Q: What does r2SCAN give for a strontium-for-titanium substitution (Sr_Ti) in rhombohedral BaTiO3?
A: The Bader charge of the Sr atom in charge state -2 is 1.53 e.